Calculated properties

Compound; Symmetry; Case; Functional; Remark; ²⁷Al Fermi contact coupling A_iso [MHz]; b(²⁷Al) = (A_∥ − A_iso)/2 [MHz]
alpha-Al₂O₃; #167; Zr–N defect pair (Zr_Al–N_O), charge -1, spin 1/2, about C1 symmetry, nucleus: Al with 6 O at 1.84 to 2.00 Å, 3.47 Å from the atom with the most spin; PBEsol on HSE06 geometries; the isotropic part lacks core polarization; 24.8; 1.47
wurtzite AlN; #186; Sc–Ca defect pair (Sc_Al–Ca_Al), charge +1, spin 1, about Cs symmetry, nucleus: Al with 4 N at 1.86 to 1.90 Å, 1.9 Å from the atom with the most spin, mean of 2 alike; DD-PBE0 on HSE06 geometries; the isotropic part lacks core polarization; -12.5; 0.46